Simulation summary

Formula, Space group, System, Method, Remark, Added thermal resistivity at 300 K [m K/kW]
ZnInGaO4, R3m, "vacancy on O's site, ordered model, (1 Ga + 3 In)-coordinated O site, neutral, 1e20 defects/cm³, averaged over directions", r2SCAN + T-matrix and Boltzmann transport, "this method missed its lab check; the real, disordered material conducts heat much less well; probably a little high, from the phonon mesh; a lower structure may have been missed; this charge state may not be the stable one", 17